Simulation summary

1. HfPt4Se9Te [P3m1, no. 156], +0.8% biaxial strain in the (0001) plane: rMS-RPBEl density of states within about 0.4 eV of the Fermi level 0.241 states/eV per atom
2. MnNi [Pmma], on the lattice of MnPt: DFT (PBEsol) density of states within about 0.4 eV of the Fermi level 0.848 states/eV per atom, highest zone-centre vibration of the computed cell 177.2 cm⁻¹, largest spin moment on one atom 3.589 μB
3. germanium diarsenide [Pa-3, no. 205]: SCAN density of states within about 0.4 eV of the Fermi level 0.351 states/eV per atom
4. HfNbN2 [P-6m2], 1 + 1 superlattice: r2SCAN+SOC density of states within about 0.4 eV of the Fermi level 0.345 states/eV per atom
5. PtAu3Al8 [Pm-3m]: LAK (remark: doubtful) density of states within about 0.4 eV of the Fermi level 0.376 states/eV per atom, energy of mixing from AuAl2 and PtAl2 in the Fm-3m structure 0.634 meV/atom
6. Ge6SiC [Pm, no. 6]: vdW-DF3-opt2 density of states within about 0.4 eV of the Fermi level 0.155 states/eV per atom
7. Ti4Co7Ni [P2/m]: optB86b-vdW density of states within about 0.4 eV of the Fermi level 1.411 states/eV per atom
8. Mg3Al3Sb3SO2 [Cm, no. 8], on the lattice of Cd3Al3Sb3SO2: DFT (PBEsol) density of states within about 0.4 eV of the Fermi level 0.076 states/eV per atom
9. hcp gold [P6_3/mmc, no. 194]: SCAN+rVV10 density of states within about 0.4 eV of the Fermi level 0.281 states/eV per atom
10. YRh2Al2 [Fmmm]: r2SCAN meta-GGA density of states within about 0.4 eV of the Fermi level 0.465 states/eV per atom, highest zone-centre vibration of the computed cell 384.7 cm⁻¹
11. CdSc2Zn [P4/mmm]: HISS+SOC density of states within about 0.4 eV of the Fermi level 0.478 states/eV per atom
12. niobium disulfide [C2/m, no. 12]: HSE06+D3(BJ) density of states within about 0.4 eV of the Fermi level 0.400 states/eV per atom